DFT results

YAgP2Se6 (space group P-31c); r2SCAN+rVV10; ⟨V_Bader⟩(Ag): 20.3 Å^3; ⟨V_Bader⟩(Y): 15.3 Å^3; ⟨V_Bader⟩(P): 14.9 Å^3; ⟨V_Bader⟩(Se): 31.6 Å^3
Ba₂Sr₃CaMg₂Si₄O₁₆ (space group Pm, #6); DFT (r2SCAN); ⟨V_Bader⟩(Ba): 22.6 Å^3; ⟨V_Bader⟩(Sr): 15.7 Å^3; ⟨V_Bader⟩(Ca): 12.5 Å^3; ⟨V_Bader⟩(Mg): 4.5 Å^3; ⟨V_Bader⟩(Si): 2.8 Å^3; ⟨V_Bader⟩(O): 14.8 Å^3
La₂Co₃ZnGe₄ (space group P4̄m2, #115); DFT (r2SCAN); ⟨V_Bader⟩(La): 20.7 Å^3; ⟨V_Bader⟩(Co): 14.8 Å^3; ⟨V_Bader⟩(Zn): 15.3 Å^3; ⟨V_Bader⟩(Ge): 19.0 Å^3
Ca3Mg2Al7 (space group R-3m); DFT (r2SCAN); ⟨V_Bader⟩(Ca): 15.2 Å^3; ⟨V_Bader⟩(Mg): 7.9 Å^3; ⟨V_Bader⟩(Al): 27.9 Å^3
MgRh₄Ga₃ (space group R3̄m, #166); DFT (r2SCAN); ⟨V_Bader⟩(Mg): 4.8 Å^3; ⟨V_Bader⟩(Rh): 17.7 Å^3; ⟨V_Bader⟩(Ga): 11.3 Å^3
AuCrO2 (space group R-3m); r2SCAN+U; ⟨V_Bader⟩(Au): 19.0 Å^3; ⟨V_Bader⟩(Cr): 7.8 Å^3; ⟨V_Bader⟩(O): 10.7 Å^3
La₃YMn₄Si₄ (space group P4mm, #99); DFT (r2SCAN); ⟨V_Bader⟩(La): 25.9 Å^3; ⟨V_Bader⟩(Y): 18.6 Å^3; ⟨V_Bader⟩(Mn): 14.1 Å^3; ⟨V_Bader⟩(Si): 26.3 Å^3
CsErP₂O₇ (space group P2₁/c, #14); DFT (r2SCAN); ⟨V_Bader⟩(Cs): 36.8 Å^3; ⟨V_Bader⟩(Er): 12.8 Å^3; ⟨V_Bader⟩(P): 2.8 Å^3; ⟨V_Bader⟩(O): 17.2 Å^3
LiY₃SiS₇ (space group P6₃, #173); DFT (r2SCAN); ⟨V_Bader⟩(Li): 3.3 Å^3; ⟨V_Bader⟩(Y): 14.5 Å^3; ⟨V_Bader⟩(Si): 5.3 Å^3; ⟨V_Bader⟩(S): 26.8 Å^3
C₁₀H₂₀Cl₃NbO₂ (space group P1̄, #2); r2SCAN+rVV10; ⟨V_Bader⟩(Nb): 11.2 Å^3; ⟨V_Bader⟩(H): 6.3 Å^3; ⟨V_Bader⟩(C): 9.2 Å^3; ⟨V_Bader⟩(O): 11.1 Å^3; ⟨V_Bader⟩(Cl): 31.7 Å^3
Ti₂Ni₄Al₃ (space group P3̄m1, #164); DFT (r2SCAN); ⟨V_Bader⟩(Ti): 9.8 Å^3; ⟨V_Bader⟩(Ni): 17.2 Å^3; ⟨V_Bader⟩(Al): 9.2 Å^3
CsCu₂PtCl₈ (space group R3̄, #148); r2SCAN+U+rVV10; ⟨V_Bader⟩(Cs): 36.3 Å^3; ⟨V_Bader⟩(Cu): 13.4 Å^3; ⟨V_Bader⟩(Pt): 14.5 Å^3; ⟨V_Bader⟩(Cl): 27.1 Å^3